compound, symmetry, system, theory, remark, polaron binding energy [eV]
ordered GaAs₀.₈₇₅P₀.₁₂₅, "F4̄3m, no. 216", self-trapped electron, r2SCAN meta-GGA, no self-trapped carrier was found, 0.00